Q: What does r2SCAN meta-GGA give for Ag1 In1 [Pm-3m, No. 221]?
A: The D_calc is 8.923 g/cm^3, the average distance from each atom to its closest neighbor is 2.997 Å, the lattice parameter a is 3.461 Å and the closest interatomic contact involving silver is 2.997 Å.